{"compound": "low-density amorphous InGaZnO4 (4.75 g/cm³)", "system": "O atom (bonded to 1 In and 2 Ga; 3.06 Å from the defect) at interstitial H (charge -1; as H on metal; nearest metals Ga at 1.6 Å, In at 2.3 Å, Zn at 2.7 Å, Ga at 3.0 Å and Ga at 3.0 Å)", "method": "r2SCAN meta-GGA", "remark": "not checked against measurements; a learned potential made the glass; usually not the lowest form at this charge; includes a lasting rearrangement of the glass; without the cell's charged background, about 0.2 eV higher per unit of positive charge; with the core hole its sign may differ", "initial-state oxygen 1s core-electron binding energy minus its mean value in the film without defects [eV]": 0.49, "defect-induced initial-state shift in the O 1s binding energy of the same atom [eV]": -0.16}